First-principles data

[PBE+D3(BJ)] GeSi3C6 (space group Cm, No. 8), Ga-for-Si substitution (GaSi) (site 3 of 3), 16.7% Ga: electronic DOS in a window of about ±0.4 eV centered on the Fermi energy = 0.122 states/eV per atom
[PBE] Cu3Al (space group Pmmn, No. 59), Zn-for-Al substitution (ZnAl), 12.5% Zn: electronic DOS in a window of about ±0.4 eV centered on the Fermi energy = 0.317 states/eV per atom